Simulation summary

Formula  Symmetry  System  Method  Remark  Energy of formation [eV per atom]
Zr2Se3S  Cm  sheet, 1 layer  optB86b-vdW  doubtful: it includes the strain energy of another functional's geometry  -1.4
SnCuO2  P4mm, No. 99  two-dimensional structure, 1-layer  SevenNet-0 (machine-learned potential)  doubtful: it includes the strain energy of another functional's geometry  -0.9